Compound; Symmetry; System; Method; a-axis lattice thermal conductivity [W/m·K]; Lattice thermal conductivity along the b axis [W/m·K]; κL along c [W/m·K]
BeSiP2; I-42d; at 300 K; r2SCAN; 120; 120; 130